{"compound": "In2PtAg", "space_group": "P4/mmm", "method": "GGA-PBEsol", "remark": "without LO-TO splitting", "highest phonon wavenumber at q = 0 (without LO–TO splitting) [cm-1]": 162}
{"compound": "Mg3YAu4", "space_group": "P4/mmm", "method": "PET-OMAD-S (machine-learned potential)", "remark": "without LO-TO splitting", "highest phonon wavenumber at q = 0 (without LO–TO splitting) [cm-1]": 257}
{"compound": "NiAl2", "space_group": "Fm-3m", "method": "LDA", "remark": "without LO-TO splitting", "highest phonon wavenumber at q = 0 (without LO–TO splitting) [cm-1]": 325}
{"compound": "Mg3PdGa2Al3", "space_group": "P-62m", "method": "HSE06", "remark": "without LO-TO splitting", "highest phonon wavenumber at q = 0 (without LO–TO splitting) [cm-1]": 297}